Computed values

Task: estimate the r²SCAN result for La$_{8}$Ag$_{2}$In (C2/m).
Answer: average QTAIM atomic volume of La 31.4 Å^3, average QTAIM atomic volume of Ag 33.0 Å^3 and average QTAIM atomic volume of In 43.1 Å^3

Q: What does r²SCAN give for K$_{2}$PO$_{2}$N (Cmcm)?
A: The conduction-band density-of-states effective mass is 0.53 m₀, the effective density of states in the conduction band at 300 K is 9.5e+18 cm⁻³, the energy separation between the two lowest conduction bands is 1.42 eV, the hole effective mass m$_{h}$* is 1.0 m₀, the valence band DOS mass is 3.3 m₀ and the effective density of states at the valence band edge at 300 K is 1.5e+20 cm⁻³.

Task: estimate the r²SCAN result for Ca$_{2}$Pt$_{6}$GeP (Pmmn).
Answer: plasma frequency 3.52 eV, rms band velocity at the Fermi level 4.55 ×10⁵ m/s, product of electrical resistivity ρ and carrier mean free path λ 19.8 ×10⁻¹⁶ Ω m², smallest intraband plasma frequency 3.05 eV, ħω_p (max) 3.76 eV and product of resistivity and electron mean free path along the most favourable axis 16.4 ×10⁻¹⁶ Ω m²

Q: What does r2SCAN+rVV10 give for C$_{8}$H$_{7}$ClFNO (Cc)?
A: The heat of formation is -0.30 eV atom⁻¹.